Calculated properties

Compound, Space group, Case, Method, Remark, Result
Ti3TaFe2NiIrAs4, Pmm2, -, "Meep, on r2SCAN with the gap of HSE06", -, WGP ER (λ = 365 nm) 53.2 dB; wire-grid polarizer transmittance at 365 nm 58 %
Ru4Ge3Si, #146, -, "Meep, on r2SCAN with the gap of HSE06", -, WGP ER (λ = 365 nm) 39.6 dB; wire-grid polarizer transmittance at 365 nm 63 %
Ru2Os4Ir, P63/mmc, -, "Meep, on r2SCAN", -, WGP ER (λ = 365 nm) 41.4 dB; wire-grid polarizer transmittance at 365 nm 68 %
Hf3Ge, #86, -, "Meep, on r2SCAN", -, WGP ER (λ = 365 nm) 26.3 dB; wire-grid polarizer transmittance at 365 nm 65 %
CuGe3Si, R-3m, -, "Meep, on r2SCAN", -, WGP ER (λ = 365 nm) 46.1 dB; wire-grid polarizer transmittance at 365 nm 60 %
Fe2RuTe3Se3, P212121, -, "Meep, on r2SCAN+rVV10 with the gap of HSE06", -, WGP ER (λ = 365 nm) 47.3 dB; wire-grid polarizer transmittance at 365 nm 54 %
Dy3Er3Pb2B2, #47, -, "Meep, on r2SCAN", -, WGP ER (λ = 365 nm) 41.7 dB; wire-grid polarizer transmittance at 365 nm 63 %
La6Al6Sn36Sb11, #164, "gap: HSE06, wavelength: 365, period: 100, width: 30, height: 150", "Meep, on r2SCAN", -, WGP ER (λ = 365 nm) 44.5 dB; wire-grid polarizer transmittance at 365 nm 62 %
Ru3OsGa4Al4, #5, "gap: G0W0, wavelength: 365, period: 100, width: 30, height: 150", "Meep, on r2SCAN with the gap of G0W0 from r2SCAN", -, WGP ER (λ = 365 nm) 41.7 dB; wire-grid polarizer transmittance at 365 nm 62 %
TiTaRe2, #225, "gap: HSE06, wavelength: 365, period: 100, width: 30, height: 100", "Meep, on r2SCAN", -, WGP ER (λ = 365 nm) 36.8 dB; wire-grid polarizer transmittance at 365 nm 70 %
V3MoN4, P-6m2, "gap: HSE06, wavelength: 365, period: 100, width: 30, height: 150", an index that was given by hand, with an index that was given by hand, WGP ER (λ = 365 nm) 65.1 dB; wire-grid polarizer transmittance at 365 nm 58 %; film RI at 365 nm 4.04; extinction coefficient k of the film at 365 nm 2.41
half-Heusler HfCoBi, #216, "gap: G0W0, wavelength: 365, period: 100, width: 30, height: 150", "Meep, on r2SCAN with the gap of G0W0 from r2SCAN", -, WGP ER (λ = 365 nm) 49.8 dB; wire-grid polarizer transmittance at 365 nm 58 %
ZrCoAs, #216, -, "Meep, on r2SCAN with the gap of HSE06", -, WGP ER (λ = 365 nm) 52.0 dB; wire-grid polarizer transmittance at 365 nm 52 %
Li8Ag4BiSb3, #215, -, "Meep, on r2SCAN with the gap of HSE06", -, WGP ER (λ = 365 nm) 55.8 dB; wire-grid polarizer transmittance at 365 nm 56 %
WPt2, #71, -, "Meep, on r2SCAN", -, WGP ER (λ = 365 nm) 42.0 dB; wire-grid polarizer transmittance at 365 nm 66 %
NaLaAl3Si5, #156, -, "Meep, on r2SCAN", -, WGP ER (λ = 365 nm) 42.9 dB; wire-grid polarizer transmittance at 365 nm 62 %
Li6Cd5SnSb4, #82, "gap: HSE06, wavelength: 365, period: 100, width: 30, height: 150", "Meep, on r2SCAN with the gap of HSE06", -, WGP ER (λ = 365 nm) 58.1 dB; wire-grid polarizer transmittance at 365 nm 59 %
rock-salt YSb, -, -, "Meep, on r2SCAN", -, WGP ER (λ = 365 nm) 27.2 dB; wire-grid polarizer transmittance at 365 nm 66 %
Sc4SnSb3, #221, -, "Meep, on r2SCAN", -, WGP ER (λ = 365 nm) 30.1 dB; wire-grid polarizer transmittance at 365 nm 65 %
Bi2O2Te, #139, -, "Meep, on r2SCAN with the gap of HSE06", -, WGP ER (λ = 365 nm) 45.8 dB
Ca5Al2Sb6, #55, "gap: HSE06, wavelength: 365, period: 100, width: 30, height: 200", "Meep, on r2SCAN with the gap of HSE06", a lower bound, WGP ER (λ = 365 nm) 66.9 dB
RuO2, P42/mnm, -, "Meep, on r2SCAN", -, WGP ER (λ = 365 nm) 16.0 dB; wire-grid polarizer transmittance at 365 nm 70 %
half-Heusler ScNiSb, -, -, "Meep, on r2SCAN with the gap of HSE06", -, WGP ER (λ = 365 nm) 39.1 dB; wire-grid polarizer transmittance at 365 nm 62 %
TaW3Si8, P4/mmm, -, "Meep, on r2SCAN", -, WGP ER (λ = 365 nm) 51.7 dB; wire-grid polarizer transmittance at 365 nm 56 %